First-principles data

Q: What does PET-OMAD-S (machine-learned potential) give for Pd$_{5}$Pt [P4/mmm]?
A: The volume per atom is 14.6 Å³/atom.